stannite-type Cu2ZnSnSe4, (110)-plane biaxial strain: +1% by DFT-PBEsol → energy relative to the unstrained cell 1.558 meV/atom, mean in-plane stress, positive in tension 1.099 GPa
rhombohedral InAlO3 [#160], [11-20] axis strained uniaxially by +1% by DFT-PBEsol → energy relative to the unstrained cell 0.637 meV/atom, uniaxial stress, positive in tension 1.988 GPa
trigonal ScGaAlN3 [#156], [1-100] axis strained uniaxially by +1% by DFT-r2SCAN → energy relative to the unstrained cell 1.100 meV/atom, uniaxial stress, positive in tension 3.704 GPa
monoclinic BiO2 [#15], [001] axis strained uniaxially by +1% by DFT (LDA) → energy relative to the unstrained cell 0.501 meV/atom, uniaxial stress, positive in tension 1.193 GPa
tetragonal Hf4IrAu [#123], [001] axis strained uniaxially by +3% by DFT-r2SCAN (remark: doubtful) → energy relative to the unstrained cell 5.812 meV/atom
InSe [C2/m], -3% uniaxial strain along [001] by r2SCAN+D3(BJ) (remark: doubtful: it relaxed to a cell whose proportions differ from the given one's by over 8%) → energy relative to the unstrained cell 0.801 meV/atom, uniaxial stress, positive in tension -0.325 GPa
rhombohedral LaAuO2 [#166], (0001)-plane biaxial strain: +1.5% by MACE-MPA-0 (machine-learned potential) → energy relative to the unstrained cell 3.781 meV/atom, mean in-plane stress, positive in tension 2.029 GPa
In2Te5 [I4/m], -4.5% biaxial strain in the (001) plane by DFT-r2SCAN → energy relative to the unstrained cell 19.93 meV/atom, mean in-plane stress, positive in tension -2.349 GPa
monoclinic Cu2CdSnS2Se2 [#5], +1.5% (001) biaxial strain, out-of-plane dimension fixed by DFT-r2SCAN → energy relative to the unstrained cell 4.533 meV/atom, mean in-plane stress, positive in tension 2.045 GPa
tetragonal Ga5PAs4 [#119], (001)-plane biaxial strain: +0.8% by TM (remark: doubtful: the cell may not be fully relaxed) → energy relative to the unstrained cell 1.087 meV/atom, mean in-plane stress, positive in tension 0.992 GPa
cubic RbTaF6 [#225], [001] axis strained uniaxially by +2% by SG4 → energy relative to the unstrained cell 0.315 meV/atom, uniaxial stress, positive in tension 0.483 GPa
monoclinic Nb2O5 [#12], [100] axis strained uniaxially by +0.8% by SOGGA11 (remark: doubtful: it relaxed to a cell whose proportions differ from the given one's by over 8%) → energy relative to the unstrained cell -0.030 meV/atom, uniaxial stress, positive in tension 0.341 GPa